[our DFT code (PBE) with saddles] Ag with 1% Zr, 200 nm grains and Σ5(310) boundaries: activation energy of silver at the annealed coverage = 0.772 eV, segregation energy = -0.448 eV
[RPBE] Pd/Pt(111) under +1.5% strain at 180 °C: d-band centre = -1.80 eV, lowest exchange energy with the second layer = -0.03 eV, CO adsorption energy = -1.55 eV
[r2SCAN+rVV10] BiAsO4 (I41/a), (101) surface: semilocal ionisation energy = 6.49 eV, semilocal electron affinity = 2.94 eV
[VASP (PBE)] 1.1 µm of AlP, doped to 1e15 cm⁻³ (remark: an upper limit): log10 of the tunnelling current at breakdown = -20 A/cm²
[VASP (PBEsol with hybrid band edges)] 4H-SiC, doped with 10^17.4 cm⁻³ Ga, grown at 1400 °C with anion share 0.5: log10 of the holes per cm³ = 14.66, log10 of the compensating charge per cm³ = 12.96, supersaturation = 0.00361 eV
[DFT (r2SCAN)] Ni2 Pb2 Sc1 Zr1 (#115): energy of formation = -0.5 eV/atom
[DFT (r2SCAN)] Ba1 Na4 O3 (#162): volume = 16 Å³/atom
[DFT (r2SCAN)] C15 LaRu2 (Fd-3m): density = 10.02 g/cm³, energy above competing phases = 62 meV/atom, cohesive energy = 5.60 eV/atom, states at Fermi level = 1.03 per eV per atom
[G0W0 from r2SCAN] Ag3 Cl6 Rh1 (#146), start: r²SCAN: least direct gap by G0W0 from r2SCAN = 3.12 eV, excess of the least direct gap over the band gap by G0W0 from r2SCAN = 0.06 eV
[r2SCAN+rVV10] C2 Te2 Th2 Tl1 (#12): density = 8.56 g/cm³, energy above competing phases = 41 meV/atom, cohesive energy = 5.89 eV/atom, states at Fermi level = 0.23 per eV per atom
[r2SCAN+rVV10] K2 Te2 Zn1 (#72): density = 3.81 g/cm³, energy above competing phases = -51 meV/atom, cohesive energy = 2.74 eV/atom
[RPBE] Ni8 P1 Pa2(010) surface (#38): adsorption energy of N by RPBE = -2.11 eV
[DFT-PBEsol] 0.7 µm of Ga2AsP, doped to 5e15 cm⁻³: energy above the binaries = 8.4 meV per atom
[VASP (PBEsol)] Si with 3×10¹⁴ cm⁻³ As at −0.55% strain (remark: the next with an even envelope): splitting to the next level = 7.85 meV
[VASP (PBEsol)] boron-doped diamond (C) with [B] = 10^19 cm⁻³ grown at 1300 °C: log10 of the holes per cm³ = 17.73, log10 of the solubility per cm³ = 19.83, supersaturation = -0.492 eV
[DFT (r2SCAN)] PbFCl-type GdOCl: volume = 17 Å³/atom
[DFT-PBE] LiAu3 (Pm-3m), (221) surface: surface energy = 0.8 J/m2
[DFT (r2SCAN)] Ge1 Hf1 O4 (#141): density = 7.52 g/cm³, energy above competing phases = 23 meV/atom, cohesive energy = 6.40 eV/atom
[DFT (r2SCAN)] cubic perovskite RbMgF3: net moment = 0.0 μB/atom
[the study of doping limits (r2SCAN, against HSE06's band edges)] LiIrSe2 (P-3m1): p-type doping limit above the valence-band top = -0.74 eV, n-type doping limit below the conduction-band bottom = 1.04 eV
[HSE06+D3] Ge1 I4 Mg1 (#12): net moment = 0.0 μB/atom
[DFT-PBE] Pt1 Rb1(10-10) surface (#194): surface energy = 0.2 J/m2
[r2SCAN+rVV10] C1 Cl2 Sc2 (#166): calculated band gap = 1.1 eV
[VASP (PBEsol)] WSe2 with As impurities at 10^18 cm⁻³, grown at 600 °C under conditions corresponding to 0.5 on a scale from anion-poor (0) to anion-rich (1) (remark: in holes, at the solubility limit): log10 of the doping limit per cm³ = 17.86